{"compound": "Ti3TeO8", "space_group": "P1", "system": "electron carriers", "method": "HSE06 + SOC", "Seebeck coefficient at 900 K (doping 1e+18 per cm³) [μV/K]": -821, "Seebeck coefficient at 900 K (doping 1e+19 per cm³) [μV/K]": -622, "Seebeck coefficient at 900 K (doping 1e+20 per cm³) [μV/K]": -424, "Seebeck coefficient at 900 K (doping 1e+21 per cm³) [μV/K]": -226}